crystal; symmetry; theory; VB1–VB2 splitting [eV]
monoclinic BiNa₄H; C2/m, monoclinic; r2SCAN+rVV10; 0.13
rhombohedral Tm₃PmLi₄Se₈; R3̄m, rhombohedral; r2SCAN; 0.00
monoclinic BeCs₄H₆; Cm, monoclinic; r2SCAN+rVV10; 0.15
monoclinic AcCeN₂I; P2₁/m, monoclinic; r2SCAN+rVV10; 0.17